First-principles data

Formula  Space group  Case  Theory  Density of states within about 0.4 eV of the Fermi energy [states/eV per atom]
A15 Nb3Ge  Pm-3n  -  AM05  1.113
orthorhombic ZrCuGe  Pnma  Hf substituting for Zr (HfZr), 1-in-8 replacement  DFT (PBEsol)  0.433